Calculated properties

binary-encounter-Bethe (BEB) theory on G0W0 levels//ωB97X-D3(BJ) run on gaseous Ge(allyl)2, name: bis(allyl)germanium (remark: not checked against measurements) finished: total ionisation cross section σ_ion for 10 eV electrons = 0.742 Å², total ionisation cross section σ_ion for 12 eV electrons = 2.04 Å², total ionisation cross section σ_ion for 15 eV electrons = 4.45 Å², total ionisation cross section σ_ion for 20 eV electrons = 9.07 Å², total ionisation cross section σ_ion for 30 eV electrons = 15.4 Å², total ionisation cross section σ_ion for 50 eV electrons = 20.0 Å²
RPBE//rev-vdW-DF2 run on H2* → 2 H* on Al-terminated Al3Ta(110) with 17.2 Al atoms per nm² preadsorbed, 1.4 nm² cell finished: reverse activation barrier from the separately adsorbed products = 1.05 eV, transition-state energy relative to the gas-phase reactant = 1.32 eV, TS energy shift, covered minus clean surface, gas-referenced = 0.23 eV
r2SCAN run on Ga on As's site near the interface of Al2O3 on cation-terminated In0.5Ga0.5As(001), 0.7 Å into the In0.5Ga0.5As from interface 2, the lower cation-terminated (001) face of In0.5Ga0.5As against Al2O3, at a site bonded to 2 Ga + 2 In (remark: one site in one model; includes a wider rearrangement of the stack; the defect moves or rebonds away from this site; not converged with the cell's size; the same calculation in HSE06 missed its lab check) finished: effective correlation energy U_eff at charge state +1 = -0.25 eV
r2SCAN on r2SCAN+rVV10 geometries run on hydroxylated monoclinic HfO2(-111) slab carrying 2.3 terminal OH groups, 2.3 bridging OH groups and 2.3 H2O molecules per square nanometer of surface, surface Hf atom (bonded to 6 O, and to Br of the adsorbate; 1.9 Å below the adsorbate-free surface's top heavy atom) beside reacted HBr (split into Br (on Hf) and H (on O)), coverage 0.76 per nm² (remark: other products may be lower) finished: Bader charge on Hf in the ground state = 2.63 e, final-state Bader charge of Hf, including the core-hole charge = 2.73 e
r2SCAN run on SnO2 (P42/mnm) with I on 3.12% of the O sites (1.7×10²¹ cm⁻³), periodic array of neutral dopants, at the undoped r2SCAN lattice, site symmetry m, no spin-orbit coupling (remark: not checked against measurements; the host is distorted throughout the cell; another form is close in energy, and other methods may prefer it) finished: computed center of gravity of the in-gap impurity band relative to the valence-band maximum = 0.39 eV, computed lower edge of the impurity band (IB) in the bandgap relative to E_V = 0.24 eV, computed maximum energy of the in-gap impurity band (IB), referenced to E_v = 0.54 eV, degree of filling of the impurity band in the forbidden gap = 100 %, I character of the in-gap impurity band = 28 %, contribution of the atoms neighboring I to the in-gap impurity band = 5 %
HSE06 run on zircon-type HfSiO4, (P_Si–V_Hf) defect complex, charge 0, spin 1/2, about C1 symmetry, nucleus: Hf with 8 O at 1.97 to 2.36 Å, 2.36 Å from the atom with the most spin (remark: this charge is never the stable one; the isotropic part lacks core polarization) finished: ¹⁷⁷Hf principal hyperfine coupling constant (smallest in magnitude) = -11.2 MHz, hafnium-177 hyperfine interaction tensor eigenvalue with the middle absolute value = -11.6 MHz, largest-magnitude principal value of the ¹⁷⁷Hf hyperfine tensor = -12.9 MHz
r2SCAN run on ZB GaAs, (O_As–Si_Ga) defect complex, charge +2, Cs symmetry, atom: the defect's Si, with 1 O and 3 As as neighbours finished: Einstein wavenumber ν̃_E in the stiffest direction with the remaining atoms held fixed = 555 cm-1, second-highest vibrational wavenumber from the single-atom partial Hessian (all other atoms frozen) = 359 cm-1, Einstein-oscillator wavenumber ν̃_E for one atom vibrating along its axis of smallest force constant in an otherwise rigid lattice = 326 cm-1
RPBE on rescaled r2SCAN geometries run on ZrB2 (No. 191), C bound to the Zr vacancy, C next to 3 B, host B displaced off the lattice sites (remark: not checked against measurements) finished: E_b of interstitial C to the vacancy (no ZPE, E_b > 0 for attraction) = 1.16 eV, vacancy trap binding energy for the carbon interstitial (attraction positive, r2SCAN ZPVE included) = 1.21 eV
HSE06 on r2SCAN geometries run on amorphous indium-zinc oxide (5:1 In:Zn), O atom (bonded to 3 In and 1 Zn; 3.31 Å from the defect) at an O vacancy holding one H (charge -1; as H on metal; the missing O was bonded to 3 In; nearest metals In at 1.7 Å, In at 2.0 Å, In at 2.3 Å, In at 2.9 Å and Zn at 3.4 Å) (remark: such values missed their lab check; a learned potential made the glass; the structure isn't a minimum in HSE06; it may ionize in a larger cell; metals trap two of the electrons, and in HSE06 such forms are almost never as stable as charge +1) finished: ¹⁷O quadrupole coupling C_Q (eQV_zz/h) = 1.61 MHz
DD-PBE0 run on a-In-Zn-O (In:Zn = 1:3) containing an Cl_i defect, at a site where it rests at charge -1 as a chloride ion, with Cl bonded to Zn at 2.36 Å, Zn at 2.67 Å, Zn at 2.71 Å, Zn at 2.77 Å, Fermi level at the conduction band minimum, against ½Cl2 (remark: a learned potential made the glass; not checked against measurements; one site in one model; a lower form exists; includes a lasting rearrangement of the glass) finished: defect formation energy, q = -1 = -0.46 eV
LDA on r2SCAN+rVV10 geometries run on metal-ferroelectric-metal stack of (111)-oriented Pca2_1 Hf0.5Zr0.5O2 and Ir(111) electrodes at zero bias, 6 cation planes thick, ordered alloy, fcc Ir strained to fit the film, abrupt single-domain model, polarization counted from cubic fluorite, with 1/2 O removed and 1/2 N added for each outermost cation at its top interface, polarized toward the top interface (remark: not checked against measurements) finished: change in electron barrier height at the top interface relative to the stoichiometric interface = -0.47 eV
HSE06 (partly with r2SCAN force constants) + T-matrix run on 4H-SiC, Zr_C, 4H polytype, quasi-cubic (k) C site, charge +2, Zr relaxed off the site (remark: not checked against measurements; the defect's scattering is probably a little low; a charged defect's resonance can depend on the cell's size; from a small supercell, whose images affect the defect strongly) finished: lowest resonant phonon-scattering frequency, sharp or broad, from the scattering phase shifts = 2.8 THz
r2SCAN+rVV10 run on HNMe2 adsorbed on bare Si(111), with adatoms and rest atoms (2×2), coverage 0.65 per nm², intact finished: shortest N-Si bond length between adsorbate and surface = 1.98 Å, largest change in carbon-nitrogen bond length on adsorption = 0.031 Å, largest change in carbon-hydrogen bond length on adsorption = -0.012 Å
HISS + transition-state theory with a kT/h prefactor run on regular N atom near the interface of nitrided SiO2 on the polar faces of 4H-SiC, 1.0 Å into the 4H-SiC from interface 2, the C face, (000-1), of 4H-SiC against nitrided SiO2, total charge +1, reaction: H in a bond of the channel → H on the interface's N (remark: one path at one site in one model; the reactants have a lower arrangement; not checked against measurements) finished: decadic logarithm of the forward rate constant in 1/s, corrected for zero-point energy, at 125 °C = 7.9, decadic logarithm of the forward rate constant in 1/s, corrected for zero-point energy, at 400 °C = 10.2
PBEsol on HSE06 geometries run on wurtzite ZnO, N_i, charge 0, spin 1/2, about Cs symmetry, nucleus: O with 4 Zn at 1.96 to 1.97 Å, 3.21 Å from the atom with the most spin, mean of 2 alike finished: ¹⁷O A_iso = -2.66 MHz, anisotropic part b of the ¹⁷O hyperfine interaction (A∥ = a_iso + 2b) = -1.13 MHz, spin-up minus spin-down electron count in the atom's Voronoi cell = 0.005 electrons
transition-state theory on ωB97M-V//PBE0-D3(BJ) run on gas-phase reaction AlMe2Et → AlHMe2 + C2H4 (remark: not checked against measurements) finished: decadic logarithm of k∞ in s⁻¹ at a temperature of 200 °C = -2.7, decadic logarithm of k∞ in s⁻¹ at a temperature of 300 °C = -0.1, decadic logarithm of k∞ in s⁻¹ at a temperature of 400 °C = 1.8
HSE06-D3//r2SCAN+rVV10 run on ZrCl4 adsorbed on bare amorphous Al2O3, coverage 0.90 per nm², intact (remark: not checked against measurements; one small patch, and a learned potential made the glass; at best metastable, as a reacted form is lower in r2SCAN+rVV10) finished: binding energy to the surface (negative if bound) = -3.28 eV
DD-RSH-CAM run on rhombohedral YOF (No. 166), Ag_i (remark: a lower state may be missing; less sure for a partly filled d or f shell; the host's gap may be too wide; this method missed its lab check) finished: E(+/−) - E_VBM = 6.82 eV, E_CBM - E(+/−) = 1.71 eV
r2SCAN run on HfSi2 (No. 63), free-standing [100] nanowire (d = 1.3 nm), 30 atoms per repeat, as Hf10Si20 (remark: not checked against measurements; partly reconstructed from the ideal cut) finished: per-atom excess energy E_exc vs. bulk (0 K) = 0.557 eV/atom, excess energy normalized by the nominal surface area at 0 K = 1.79 J/m^2
r2SCAN on HSE06 geometries run on baddeleyite (ZrO2), (Ti_Zr–O_i) defect complex, charge -1, spin 1/2, about C1 symmetry, nucleus: Zr with 8 O at 2.07 to 2.35 Å, 2.13 Å from the atom with the most spin (remark: this charge is never the stable one; the isotropic part lacks core polarization; in a test radical the isotropic part was over 25% off the all-electron value) finished: Zr-91 spin-dipolar hyperfine constant A_dip (A∥ = A_iso + 2A_dip) = 0.37 MHz
HSE06-D3(BJ)//r2SCAN+rVV10 with a CCSD(T) cluster correction run on β-Si3N4(0001) with 6.0 NH2 and 6.0 NH per nm², reaction N-H* + SiH3Me → N-SiH2Me* + H2 (first ligand exchange), 1.50 nm² cell (remark: r2SCAN+rVV10 missed its lab check on barriers) finished: ΔE‡ relative to the adsorbed reactants = 1.61 eV, TS energy relative to isolated reactants = 1.28 eV, ΔE‡_rev (adsorbed products → TS) = 2.09 eV, overall energy barrier including desorption (largest rise from any state to a subsequent one) = 1.61 eV
HSE06 run on HfZrO4 (No. 7), S_O, polar orthorhombic phase, Hf and Zr in alternate (001) planes, charge +3, spin 1/2, on the O site with 2 Hf and 1 Zr at a mean 2.11 Å, about C1 symmetry (remark: this charge is never the stable one) finished: net unpaired spin on all hafnium atoms combined = 0.09 electrons, net unpaired spin on all oxygen atoms combined = 0.46 electrons, net unpaired spin on all sulfur atoms combined = 0.44 electrons, net unpaired spin on all zirconium atoms combined = 0.01 electrons
r2SCAN+rVV10 run on polar orthorhombic (Pca21) Hf0.5Zr0.5O2 with Al on 6.25% of the cation sites and F on 3.12% of the anion sites, stress-free, one quasi-random Hf15Zr15Al2O62F2 cell (remark: not checked against measurements) finished: isotropic aggregate bulk modulus, (K_V + K_R)/2 = 203 GPa, Hill shear modulus, G_H = 105 GPa
r2SCAN run on Cl diffusion along the Σ7 (321)[-111] symmetric tilt grain boundary in bcc Mo (remark: this method missed its lab check) finished: energy of substitutional Cl relative to the lowest-energy Cl configuration there = 0.25 eV, energy of the Cl_Mo–V_Mo pair relative to the most stable Cl state there = 0.85 eV, relative energy of the Cl interstitial or interstitialcy, referenced to the most stable Cl state there = 0.00 eV
binary-encounter-Bethe (BEB) theory on G0W0 levels//ωB97X-D3(BJ) run on gaseous PBr3, name: phosphorus tribromide (remark: not checked against measurements) finished: ionization rate constant K_iz for Maxwellian electrons at T_e = 2 eV = 5.4e-16 m³/s, ionization rate constant K_iz for Maxwellian electrons at T_e = 3 eV = 4.5e-15 m³/s, ionization rate constant K_iz for Maxwellian electrons at T_e = 5 eV = 2.8e-14 m³/s, ionization rate constant K_iz for Maxwellian electrons at T_e = 10 eV = 1.3e-13 m³/s
r2SCAN+rVV10//rev-vdW-DF2 run on Cl adatom on I-precovered, Si-terminated TaSi2(10-12) (6.5 I/nm²), 1.53 nm² cell (remark: the same calculation in rev-vdW-DF2 missed its lab check on clean surfaces; the surface itself rearranges; the search may have missed a lower arrangement of the layer) finished: ΔE_ads (negative for stable adsorption) = -2.92 eV, adsorption energy relative to that on the clean surface (positive = destabilized) = 0.80 eV
rev-vdW-DF2 run on reaction Co(acac)2* → Co(acac)* + acac* on Si-terminated CoSi2(111) precovered with 2.7 acac per nm², 1.49 nm² cell, acac: acetylacetonate (remark: this method missed its lab check on clean surfaces' barriers; the barrier may be far too high, as the path may not begin at the reactant's lowest pose; the layer rearranges into a higher form than its reference, and a lower one may exist; the search may have missed a lower arrangement of the layer; it binds differently on the clean surface) finished: TS energy shift, covered minus clean surface, gas-referenced = 2.10 eV
LAK on r2SCAN geometries run on amorphous InGaZnO4 generated with a cooling rate of 3 K/ps, O atom (bonded to 1 In, 1 Ga and 2 Zn; 3.80 Å from the defect) at an O vacancy (charge 0; the missing O was bonded to 2 In and 1 Ga; nearest metals In at 1.4 Å, In at 2.3 Å, Ga at 2.4 Å, In at 3.1 Å and Zn at 3.2 Å) (remark: such values missed their lab check; a learned potential made the glass; the sign means little, as η is near 1) finished: ¹⁷O quadrupole coupling C_Q (eQV_zz/h) = 3.43 MHz
r2SCAN on HSE06 geometries run on ZrSiO4 (No. 141), (P_Si–H_i) defect complex, charge -1, spin 1/2, about C1 symmetry, nucleus: O with 1 P at 1.58 Å and 2 Zr at 2.25 to 2.36 Å, 2.36 Å from the atom with the most spin (remark: this charge is never the stable one) finished: nuclear quadrupole coupling constant of ¹⁷O = -5.87 MHz, spin-up minus spin-down electron count in the atom's Voronoi cell = 0.031 electrons
PBEsol on r2SCAN geometries run on Hf atom occupying an Ta site in amorphous Ta50N32O18, mean over sites (remark: not checked against measurements; a learned potential made the glass; sites were chosen for an easy hop of the host's atom) finished: defect-pair binding energy with a neighbouring V_Ta (positive: attractive, negative: repulsive) = 0.20 eV, hopping barrier to a neighbouring vacant Ta site = 0.93 eV, vacancy-hop activation energy relative to Ta self-diffusion (migration barrier difference minus binding energy) = -0.81 eV
r2SCAN run on zinc-blende ZnS, Al_Zn, charge +1 (remark: such values missed their lab check, which had only other elements) finished: mean initial-state S 2p binding energy shift of 4 atoms at 2.3 Å from the defect centre, relative to the pristine crystal = 0.71 eV, mean initial-state Zn 2p binding energy shift of 11 atoms at 3.8 Å from the defect centre, relative to the pristine crystal = 0.45 eV
optB86b-vdW on r2SCAN geometries run on PtAl2 (No. 225), vanadium-for-Pt substitution, rich limits set by the pure elements or spontaneous vacancies, ignoring other compounds (remark: not checked against measurements) finished: defect formation energy of dissolved V, Pt-rich chemical potentials, bulk V reference = 4.48 eV, defect formation energy of dissolved V, Al-rich chemical potentials, bulk V reference = 1.83 eV